Computed values

A15 niobium-tin(210) surface [Pm-3n] by DFT (r2SCAN) -> work function 4.1 eV
VTa4Si3(210) surface [I4/mcm] by DFT (r2SCAN) -> work function 4.4 eV
Ni4Co5(411) surface [I4/mmm] by DFT (r2SCAN) -> work function 4.7 eV
LaAl2Ge2 [P-3m1], (10-12) surface by DFT (r2SCAN) -> work function 4.0 eV
In3Ag2(01-12) surface [P-3m1] by DFT (r2SCAN) -> work function 4.2 eV
In3Hg8K3(101) surface [Immm] by r2SCAN+rVV10 -> work function 3.2 eV
Sc5Te8(11-1) surface [C2/m] by r2SCAN+rVV10 -> work function 5.5 eV
YRh2Sn [I4/mmm], (100) surface by DFT (r2SCAN) -> work function 3.6 eV
Co3Al2Si [P4/mmm], (111) surface by DFT (r2SCAN) -> work function 4.6 eV
Ga3IrTb(001) surface [Pnma] by DFT (r2SCAN) -> work function 3.1 eV
HfNbB3 [Cmcm], (131) surface by DFT (r2SCAN) -> work function 4.2 eV
In4La(001) surface [Imma] by DFT (r2SCAN) -> work function 4.0 eV
Ni8GaAs2 [Immm], (110) surface, no spin by DFT (PBEsol) -> work function 4.6 eV
AlCu3Se4(001) surface [I-42m] by DFT (r2SCAN) -> work function 5.9 eV
Ti3Nb2 [I4/mmm], (107) surface by r2SCAN+rVV10 -> work function 4.1 eV
Hf3Ni5 [Cmcm], (112) surface, no spin by DFT (r2SCAN) -> work function 3.9 eV